DFT results

* Cu$_4$Mg$_2$HfTiO$_8$ in C2/c: r²SCAN theoretical density 5.72 g/cm3, ΔE vs. competing phases 41 meV/atom, E$_{coh}$ per atom 5.55 eV/atom
* Ca$_2$HfSnN$_4$ in R-3m: r²SCAN+rVV10 theoretical density 6.96 g/cm3, ΔE vs. competing phases 1 meV/atom, E$_{coh}$ per atom 5.51 eV/atom
* YbMn$_4$Be$_{10}$As$_{10}$ in C2/m: r²SCAN theoretical density 5.13 g/cm3, ΔE vs. competing phases 20 meV/atom, E$_{coh}$ per atom 3.62 eV/atom
* Cs2CaSnCl6 in P4: r²SCAN+rVV10 theoretical density 3.28 g/cm3, ΔE vs. competing phases 23 meV/atom, E$_{coh}$ per atom 3.70 eV/atom
* Hf$_5$Al$_6$C$_9$ in R-3m: r²SCAN theoretical density 8.17 g/cm3, ΔE vs. competing phases 1 meV/atom, E$_{coh}$ per atom 6.77 eV/atom, DOS at the Fermi level 0.08 per eV per atom
* PbP in I4mm: r²SCAN theoretical density 7.86 g/cm3, ΔE vs. competing phases 169 meV/atom, DOS at the Fermi level 0.29 per eV per atom
* LaYSbS in R3m: r²SCAN theoretical density 5.72 g/cm3, ΔE vs. competing phases 61 meV/atom, E$_{coh}$ per atom 5.24 eV/atom, DOS at the Fermi level 0.43 per eV per atom
* lutetium nitride in Fm-3m: r²SCAN theoretical density 11.81 g/cm3, ΔE vs. competing phases -730 meV/atom, E$_{coh}$ per atom 6.63 eV/atom [experiment: density 11.6 g/cm³]
* NaLuMg$_2$Cd$_4$Te$_8$ in P-3m1: r²SCAN+rVV10 theoretical density 5.36 g/cm3, ΔE vs. competing phases 25 meV/atom, E$_{coh}$ per atom 3.03 eV/atom
* RbKNi$_4$Co$_2$O$_{12}$ in C2/m: r²SCAN+U theoretical density 4.22 g/cm3, ΔE vs. competing phases 0 meV/atom
* Tl$_2$HgS$_4$ in I-4: r²SCAN+rVV10 theoretical density 6.69 g/cm3, ΔE vs. competing phases 74 meV/atom, E$_{coh}$ per atom 2.73 eV/atom
* Cu$_3$VTeS$_3$ in R3m: r²SCAN+rVV10 theoretical density 4.75 g/cm3, ΔE vs. competing phases 4 meV/atom, E$_{coh}$ per atom 4.23 eV/atom
* Cs2MgTe2 in Ibam: r²SCAN+rVV10 theoretical density 4.10 g/cm3, ΔE vs. competing phases -32 meV/atom, E$_{coh}$ per atom 2.97 eV/atom
* Pd$_7$Zn$_3$ in P4/mmm: DFT-LDA theoretical density 11.49 g/cm3, ΔE vs. competing phases 15 meV/atom, DOS at the Fermi level 0.41 per eV per atom
* In$_3$GeTe$_4$ in R-3m: r²SCAN+rVV10 theoretical density 6.68 g/cm3, ΔE vs. competing phases 84 meV/atom, E$_{coh}$ per atom 3.04 eV/atom, DOS at the Fermi level 0.51 per eV per atom
* Y$_3$Zr$_9$Pt$_9$Au$_3$Sb$_{16}$ in P1: r²SCAN theoretical density 10.24 g/cm3, ΔE vs. competing phases 74 meV/atom, E$_{coh}$ per atom 5.03 eV/atom
* NaLiC12 in Pmmm: r²SCAN theoretical density 2.15 g/cm3, ΔE vs. competing phases 29 meV/atom, E$_{coh}$ per atom 6.70 eV/atom, DOS at the Fermi level 0.19 per eV per atom
* Zr$_6$CoSn$_2$ in P-62m: r²SCAN theoretical density 7.27 g/cm3, ΔE vs. competing phases 0 meV/atom, E$_{coh}$ per atom 5.49 eV/atom, DOS at the Fermi level 0.92 per eV per atom
* CaMn4O5 in C2/m: r²SCAN+U theoretical density 4.91 g/cm3
* TlCaTiNbO$_6$ in R3: r²SCAN theoretical density 6.29 g/cm3, E$_{coh}$ per atom 6.02 eV/atom
* FeCo$_4$Ni$_3$ in I4/mmm: r²SCAN theoretical density 8.98 g/cm3, ΔE vs. competing phases 51 meV/atom, E$_{coh}$ per atom 4.71 eV/atom, DOS at the Fermi level 0.72 per eV per atom
* Rb6PdGe4Cl24 in Cm: r²SCAN+rVV10 theoretical density 2.93 g/cm3, ΔE vs. competing phases 26 meV/atom, E$_{coh}$ per atom 3.15 eV/atom
* ZnInF$_3$ in P6$_3$/mmc: r²SCAN theoretical density 5.45 g/cm3, ΔE vs. competing phases 72 meV/atom, E$_{coh}$ per atom 3.53 eV/atom
* BeSiS$_3$ in C222: r²SCAN+rVV10 theoretical density 2.50 g/cm3, ΔE vs. competing phases 56 meV/atom, E$_{coh}$ per atom 4.47 eV/atom